KInTe2 in I4/mcm
functional: DD-r2SCANH with spin-orbit coupling
DD-r²SCANH E_g(min. direct) − E_g(fundamental): 0.38 eV

InGeSe3 in P-31m
functional: DD-r2SCANH with spin-orbit coupling
DD-r²SCANH E_g(min. direct) − E_g(fundamental): 0.34 eV